Calculations on tetragonal Mg5PdIn2 (I4/mmm) with DFT-PBEsol yield a density of states within about 0.4 eV of the Fermi level of 0.385 states/eV per atom, a shear modulus (Hill average) of 20.28 GPa, a Young's modulus (Hill average) of 54.45 GPa, a highest zone-centre vibration of the computed cell of 300.3 cm⁻¹, a Poisson's ratio (Hill average) of 0.342 and a longitudinal speed of sound in a polycrystal of 4.212 km/s.

With DFT-PBEsol, we obtain for monoclinic PtNiGa (C2/m) a density of states within about 0.2 eV of the Fermi level of 0.449 states/eV per atom, a shear modulus (Hill average) of 69.17 GPa, a Young's modulus (Hill average) of 186.9 GPa, a Poisson's ratio (Hill average) of 0.351, a longitudinal speed of sound in a polycrystal of 4.699 km/s and a transverse speed of sound in a polycrystal of 2.250 km/s.

Calculations on Mn substituting for Fe in BaFe2Al9 (P6/mmm) (1 in 4) with optB86b-vdW+SOC yield a density of states within about 0.4 eV of the Fermi level of 0.584 states/eV per atom, a net spin moment of the cell of 2.134 μB, a largest spin moment on one atom of 1.325 μB and a largest orbital moment on one atom, in size of 0.023 μB.

Calculations on Ca-site Cd (CdCa) in rhombohedral Ba2CaBiO6 (R-3) (on 1 of 4 sublattice sites) with DFT (r2SCAN) yield a lattice constant a of 6.130 Å, a lattice constant c of 14.73 Å, a mean distance from the doped site to its 6 nearest neighbours of 2.228 Å and a change in volume per atom of -1.110 %.